Calculated properties

compound, case, functional, remark, net s spin on the atom (in its PAW sphere) [electrons], net p spin on the atom (in its PAW sphere) [electrons], net d spin on the atom (in its PAW sphere) [electrons]
reduced-density amorphous InGaZnO4 (ρ = 5.24 g cm⁻³), "Ga atom (neighbours O at 1.85, 1.87 and 1.89 Å; nearest metal Zn at 2.84 Å; 1.78 Å from the defect) with the most spin in its sphere at an O vacancy (charge +1; the missing O was bonded to 2 Ga and 1 Zn; nearest metals Zn at 1.8 Å, Ga at 1.8 Å, Ga at 2.8 Å, Ga at 3.7 Å and In at 3.9 Å)", LAK on r2SCAN geometries, a learned potential made the glass; this form is never the stable one in HSE06, 0.111, 0.109, 0.001